Within ωB97M-V//ωB97X-D3(BJ), gaseous InMe2 (name: dimethylindium) is found to have a weight of In-centered 5p orbitals in the vertical-ionization hole orbital of 38 %, a weight of In-centered 5s orbitals in the vertical-ionization hole orbital of 26 %, a weight of C-centered 2p orbitals in the vertical-ionization hole orbital of 21 %, a weight of H-centered 1s orbitals in the vertical-ionization hole orbital of 4 %, a proportion of the orbital losing an electron on vertical ionization that is not described by the free atoms' occupied shells of 7 % and an RMS radius of the orbital vacated by vertical ionization of 2.0 Å.
gaseous InH(NH3) (name: amminehydridoindium) was studied in ωB97M-V//ωB97X-D3(BJ), where its weight of In-centered 5p orbitals in the vertical-ionization hole orbital equals 37 %, its weight of In-centered 5s orbitals in the vertical-ionization hole orbital equals 30 %, its weight of H-centered 1s orbitals in the vertical-ionization hole orbital equals 29 % and its RMS radius of the orbital vacated by vertical ionization equals 1.9 Å.
Within ωB97M-V//ωB97X-D3(BJ), gaseous InMe(NHtBu) (name: (tert-butylamido)(methyl)indium) is found to have a weight of In-centered 5p orbitals in the vertical-ionization hole orbital of 37 %, a weight of In-centered 5s orbitals in the vertical-ionization hole orbital of 30 %, a weight of C-centered 2p orbitals in the vertical-ionization hole orbital of 16 %, a weight of N-centered 2p orbitals in the vertical-ionization hole orbital of 4 %, a proportion of the orbital losing an electron on vertical ionization that is not described by the free atoms' occupied shells of 6 % and an RMS radius of the orbital vacated by vertical ionization of 2.0 Å.
Within ωB97M-V//ωB97X-D3(BJ), gaseous In(tBu)2 (name: bis(tert-butyl)indium) is found to have a weight of In-centered 5p orbitals in the vertical-ionization hole orbital of 42 %, a weight of C-centered 2p orbitals in the vertical-ionization hole orbital of 24 %, a weight of In-centered 5s orbitals in the vertical-ionization hole orbital of 18 %, a weight of H-centered 1s orbitals in the vertical-ionization hole orbital of 6 %, a proportion of the orbital losing an electron on vertical ionization that is not described by the free atoms' occupied shells of 6 % and an RMS radius of the orbital vacated by vertical ionization of 2.2 Å.
gaseous InMePh (name: methyl(phenyl)indium) was studied in ωB97M-V//ωB97X-D3(BJ), where its weight of In-centered 5p orbitals in the vertical-ionization hole orbital equals 39 %, its weight of In-centered 5s orbitals in the vertical-ionization hole orbital equals 26 %, its weight of C-centered 2p orbitals in the vertical-ionization hole orbital equals 20 %, its weight of C-centered 2s orbitals in the vertical-ionization hole orbital equals 4 %, its proportion of the orbital losing an electron on vertical ionization that is not described by the free atoms' occupied shells equals 7 % and its RMS radius of the orbital vacated by vertical ionization equals 2.0 Å.
gaseous InMe(iBu) (name: isobutyl(methyl)indium) was studied in ωB97M-V//ωB97X-D3(BJ), where its weight of In-centered 5p orbitals in the vertical-ionization hole orbital equals 43 %, its weight of In-centered 5s orbitals in the vertical-ionization hole orbital equals 23 %, its weight of C-centered 2p orbitals in the vertical-ionization hole orbital equals 21 %, its proportion of the orbital losing an electron on vertical ionization that is not described by the free atoms' occupied shells equals 6 % and its RMS radius of the orbital vacated by vertical ionization equals 2.0 Å.
Within ωB97M-V//ωB97X-D3(BJ), gaseous InH(OiPr) (name: hydrido(isopropoxo)indium) is found to have a weight of In-centered 5p orbitals in the vertical-ionization hole orbital of 30 %, a weight of In-centered 5s orbitals in the vertical-ionization hole orbital of 30 %, a weight of H-centered 1s orbitals in the vertical-ionization hole orbital of 16 %, a weight of O-centered 2p orbitals in the vertical-ionization hole orbital of 14 %, a proportion of the orbital losing an electron on vertical ionization that is not described by the free atoms' occupied shells of 7 % and an RMS radius of the orbital vacated by vertical ionization of 2.0 Å.